Computed values

Q: What does r²SCAN give for O diffusion along the coincidence interface of W(001) with TiN(001) (8:9 lattice match, 45° rotation, strains of -0.2% and -0.2% in TiN) (remark: this method missed its lab check; an idealized interface)?
A: The diffusion activation energy along [010], including any defect formation is 1.75 eV, the diffusion activation energy along [1̄00], including any defect formation is 1.75 eV, the change in diffusion activation energy from bulk to boundary (direction of lowest activation energy) is 1.59 eV and the activation enthalpy of s·δ·Dgb relative to volume diffusion, lowest-energy direction is -2.37 eV.

Task: estimate the RPBE result for Si diffusion along the Σ5 (001) twist grain boundary in bcc Mo (remark: the same calculation in r2SCAN missed its lab check).
Answer: diffusion activation energy along [310], including any defect formation 2.44 eV, diffusion activation energy along [1̄30], including any defect formation 2.44 eV, change in diffusion activation energy from bulk to boundary (direction of lowest activation energy) -1.35 eV and activation enthalpy of s·δ·Dgb relative to volume diffusion, lowest-energy direction -2.22 eV